Computed values

orthorhombic F$_{4}$FeLi$_{2}$ (#65) by PBE → magnetic moment 0.00 μB per atom
monoclinic CaO$_{2}$ (#15) by r2SCAN+rVV10 → mass density 3.28 g/cm3, decomposition energy ΔE$_{d}$ (compound minus competing phases) -17 meV per atom, energy of cohesion 4.86 eV/atom; vs measured: CaO2 (I4/mmm): density = 3.23 g/cm³